First-principles data

Rb4Pb3P4S15 (P1) was studied in r2SCAN, where its density equals 3.51 g/cm³, its energy above competing phases equals 44 meV/atom and its cohesive energy equals 3.45 eV/atom.
Sc₅Ga₃ (I4/mcm) was studied in r2SCAN, where its density equals 4.42 g/cm³, its energy above competing phases equals 11 meV/atom, its cohesive energy equals 4.18 eV/atom and its states at Fermi level equals 0.54 per eV per atom.
Tl2BiInO4 (C2/c) was studied in r2SCAN+rVV10, where its density equals 8.87 g/cm³ and its cohesive energy equals 3.91 eV/atom.
Within PBE, ZrSF (P4/nmm) is found to have a density of 5.40 g/cm³, an energy above competing phases of 322 meV/atom, a cohesive energy of 5.66 eV/atom and a states at Fermi level of 0.75 per eV per atom.
RbBe₂F₅ (C2) was studied in r2SCAN, where its density equals 2.93 g/cm³, its energy above competing phases equals -10 meV/atom and its cohesive energy equals 5.03 eV/atom.
NaMg₂B₂ (P6₃/mmc) was studied in r2SCAN, where its density equals 1.96 g/cm³, its energy above competing phases equals 76 meV/atom, its cohesive energy equals 3.41 eV/atom and its states at Fermi level equals 0.24 per eV per atom.
rutile SnO2 (P42/mnm) was studied in r2SCAN+rVV10, where its density equals 6.95 g/cm³ and its cohesive energy equals 5.01 eV/atom. When it is measured, the density is 6950 kg/m³ (tetragonal, 293 K) and the cohesive energy is 330 kcal/mol (rutile).
BeZrN₂ (P3m1) was studied in PBE, where its density equals 4.97 g/cm³, its energy above competing phases equals 175 meV/atom and its cohesive energy equals 6.28 eV/atom.
Within r2SCAN, Li₂MoTcO₆ (R3) is found to have a density of 5.03 g/cm³ and a cohesive energy of 5.26 eV/atom.
Within r2SCAN+rVV10, NbTe₂Br₂ (C2/m) is found to have a density of 5.75 g/cm³, an energy above competing phases of 55 meV/atom and a cohesive energy of 3.63 eV/atom.
MgNi₃O₄ (Pm-3m) was studied in r2SCAN, where its density equals 6.06 g/cm³, its energy above competing phases equals -11 meV/atom and its cohesive energy equals 5.01 eV/atom.
CsFeCl₄ (Ama2) was studied in r2SCAN+U+rVV10, where its density equals 3.00 g/cm³. When CsFeCl4 (BaSO4 type, Pnma) is measured, the density is 2.74 g/cm³ (single crystal).
Within r2SCAN, La₃Pd₂Sn₃ (Cmcm) is found to have a density of 7.69 g/cm³, an energy above competing phases of 9 meV/atom, a cohesive energy of 4.68 eV/atom and a states at Fermi level of 0.39 per eV per atom.
Within HSE06+D3, corundum-type Ti₂O₃ is found to have a density of 4.76 g/cm³. Experimentally, Ti2O3 (R-3c) has a density of 4.6 g/cm³ (hexagonal, theoretical density).
Within r2SCAN, Cs₂TcF₆ (P-3m1) is found to have a density of 4.68 g/cm³ and a cohesive energy of 4.32 eV/atom.
Within r2SCAN, ThOsSi₃ (I4mm) is found to have a density of 9.39 g/cm³, a cohesive energy of 6.30 eV/atom and a states at Fermi level of 0.293 per eV per atom.
Within r2SCAN, Cs₃VO(CO₃)(O₂)₂ (Cm) is found to have a density of 3.97 g/cm³, an energy above competing phases of 48 meV/atom and a cohesive energy of 4.66 eV/atom.
CaCuO2 (P4/mmm) was studied in r2SCAN, where its density equals 4.84 g/cm³, its energy above competing phases equals 7 meV/atom and its cohesive energy equals 4.92 eV/atom.
BaInO2F (Pmma) was studied in r2SCAN, where its density equals 6.56 g/cm³, its energy above competing phases equals 74 meV/atom and its cohesive energy equals 4.90 eV/atom.
BaSiOS₂ (P2₁2₁2₁) was studied in r2SCAN+rVV10, where its density equals 3.54 g/cm³, its energy above competing phases equals 13 meV/atom and its cohesive energy equals 5.46 eV/atom.
Within r2SCAN, LuIr3B2 (P6/mmm) is found to have a density of 16.25 g/cm³, a cohesive energy of 7.08 eV/atom and a states at Fermi level of 0.30 per eV per atom.
LaIrPtSi (Cmcm) was studied in r2SCAN, where its density equals 11.84 g/cm³, its cohesive energy equals 6.63 eV/atom and its states at Fermi level equals 0.323 per eV per atom.
CuMnO₃ (P-1) was studied in r2SCAN, where its density equals 5.74 g/cm³, its energy above competing phases equals 7 meV/atom and its cohesive energy equals 4.63 eV/atom.
Within r2SCAN+U, Li₂CoW₂O₈ (P-1) is found to have a density of 6.95 g/cm³ and an energy above competing phases of -9 meV/atom.
KIF₆ (Fm-3m) was studied in PBE, where its density equals 2.22 g/cm³ and its cohesive energy equals 3.09 eV/atom.
LiSrAuC4 (P1) was studied in r2SCAN, where its density equals 4.63 g/cm³ and its cohesive energy equals 5.21 eV/atom.
HoOs₂Si₂ (I4/mmm) was studied in PBE, where its density equals 11.93 g/cm³, its energy above competing phases equals -88 meV/atom and its states at Fermi level equals 0.55 per eV per atom.
Mn₂Co₄InSb (P4/mmm) was studied in r2SCAN, where its density equals 9.17 g/cm³, its cohesive energy equals 3.88 eV/atom and its states at Fermi level equals 0.434 per eV per atom.
Cs₄BaU₃O₁₂ (I-4m2) was studied in r2SCAN, where its density equals 6.36 g/cm³, its energy above competing phases equals 48 meV/atom and its cohesive energy equals 5.73 eV/atom.
Within r2SCAN, SrCaMnSb2 (Cc) is found to have a density of 4.61 g/cm³, an energy above competing phases of 32 meV/atom and a cohesive energy of 3.39 eV/atom.
Within r2SCAN, Bi2Ti4O11 (C2/m) is found to have a density of 6.29 g/cm³, an energy above competing phases of -2 meV/atom and a cohesive energy of 5.96 eV/atom. In the lab, Bi2Ti4O11 (C2/c) shows a density of 6.1 g/cm³ (single crystal, pycnometric).
Within r2SCAN, KLi₂AcBi₂ (P-3m1) is found to have a density of 6.03 g/cm³ and a cohesive energy of 2.88 eV/atom.